First-principles data

A neutral Pt vacancy defect in Pt3In5 [C2/m, #12] (Pt-rich) was studied in DFT-r2SCAN, where its formation enthalpy equals 0.16 eV.

Within DFT-r2SCAN, the (1 0 -1) surface of Mg15BeSi16As24P8 [P1, #1] is found to have a surface formation energy of 0.88 J/m^2.

ordered In0.25Al0.75P [Pmn21, #31] was studied in DFT-r2SCAN, where its ρ equals 3.06 g/cm^3, its energy above the convex hull of competing phases equals 6 meV/atom and its cohesion energy equals 3.99 eV atom⁻¹.

Pd3Ge2 [Pnma] was studied in DFT-r2SCAN, where its formation energy from the elements equals -0.45 eV atom⁻¹.

Within DFT-r2SCAN, Ru2Si [P-62m, #189] is found to have an average volume per atom of 13.4 Å^3/atom.

HgW2S4 [R32] was studied in DFT-HSE06, where its theoretical electronic band gap equals 0.00 eV.

Within DFT-r2SCAN, KZr30Ge6Si2N10Te4 [Amm2, #38] is found to have a ρ of 6.46 g/cm^3, an energy above the convex hull of competing phases of 17 meV/atom, a cohesion energy of 6.22 eV atom⁻¹ and an electronic DOS g(EF) of 0.39 per eV per atom.

NaMoSeS [P-1, #2] was studied in r2SCAN+rVV10, where its net spin moment equals 0.00 μB per atom.

ThCr2Si2-type YIr2Si2 was studied in DFT-r2SCAN, where its ρ equals 10.73 g/cm^3, its energy above the convex hull of competing phases equals -95 meV/atom, its cohesion energy equals 6.71 eV atom⁻¹ and its electronic DOS g(EF) equals 0.35 per eV per atom.

Within DFT-r2SCAN, interstitial H in Zr3Ir3SiP2 [P-62m] is found to have a binding energy (BE) of one additional H atom of -0.90 eV, a change in cell volume induced by one extra hydrogen atom of 3.1 Å^3 and a net cell magnetic moment change ΔM for one added H atom of -1.2 Bohr magnetons.

The (1 0 -2) surface of NaCa3AlAs2Se2 [P21/c, #14] was studied in r2SCAN+rVV10, where its surface formation energy equals 0.61 J/m^2.

BiRu2O6 [P-31m, #162] was studied in r2SCAN+rVV10, where its bulk modulus equals 150 GPa.

lead monosulfide [P4/ncc, #130] was studied in r2SCANh, where its net spin moment equals 0.00 μB per atom.

The (0 1 0) surface of wolframite-type scandium orthotantalate [P2/c, #13] was studied in DFT-r2SCAN, where its E_vac − E_VBM equals 7.29 eV.

The (1 0 1) surface of dititanium monoxide [Pnnm, #58] was studied in DFT-r2SCAN, where its surface formation energy equals 2.07 J/m^2.

Within DFT-r2SCAN, ordered Hf0.2Ti0.8N [R-3m, #166] is found to have a bulk modulus of 286 GPa.